Simulation summary

MgW2N4 (R-3m) / r2SCAN meta-GGA / magnetic moment per atom: 0.00 μ_B/atom
Li2GaMoO4 (P2/c) / r2SCAN+U / average volume per atom: 9.4 Å³ per atom
SmTc2Si2(001) (I4/mmm) / r2SCAN meta-GGA / surface energy per unit area: 1.63 J/m²
NbWS4 (Pm) / r2SCAN+rVV10 / mean Li half-cell voltage on discharge to 0.05 V: 1.48 V / Li storage capacity down to 0.05 V: 529 mAh/g / volumetric change when discharged against lithium to a 0.05 V cut-off: 92 %
AlSi5B23 (P1) / diffusion Monte Carlo on cohesion (with LDA's fixed nodes, against r2SCAN+rVV10) / ΔE_coh (DMC − DFT): -0.27 eV per atom
CaBi(PO4)Cl2 (P-1) / r2SCAN+rVV10 (remark: the crystal is unstable) / reaction energy for O2 evolution: 4.39 eV per molecule
Y2AlO4 (I4/mmm) / r2SCAN meta-GGA / average volume per atom: 11.3 Å³ per atom
Cd3Cr9AsS15 (Pm) / r2SCAN meta-GGA / magnetic moment per atom: 0.96 μ_B/atom